First-principles data

At the HSE06 ΔSCF level, a Si atom (bonded to 3 Si at 2.35 to 2.36 Å; 0.0 Å from the defect's centre; 0.7 Å into the Si from the interface) at a Si dangling bond (backed by three Si, a centre of the Pb family) (charge -1; 0.7 Å into the Si from the interface) in a stack of SiO2 on (111) silicon (remark: atoms' shifts narrowly missed their lab check; one small model of the interface; the frozen core made Si's shifts 12% too large in test molecules) shows a binding-energy shift of the Si 2p photoemission line from its mean position in the defect-free Si interior of -1.58 eV.

At the PBEsol ΔSCF on HSE06 geometries level, a Si atom (bonded to 4 O at 1.60 to 1.64 Å; 6.1 Å from the defect's centre; 3.5 Å into the amorphous SiO2 from the other interface) at interstitial H (charge +1; 3.1 Å into the amorphous SiO2 from the interface) in a stack of nitrided SiO2 on 4H-SiC(11-20) (remark: atoms' shifts narrowly missed their lab check; one small model of the interface; the frozen core made Si's shifts 12% too large in test molecules; includes this model's interface dipole) shows an EB(Si 2p) − ⟨EB⟩(Si 2p inside defect-free 4H-SiC) of 3.17 eV, an initial-state component of the Si 2p binding-energy shift, referenced to the average peak position inside pristine 4H-SiC of 1.65 eV and a Si 2p final-state shift with respect to the mean line in the interior of pristine 4H-SiC of 1.52 eV.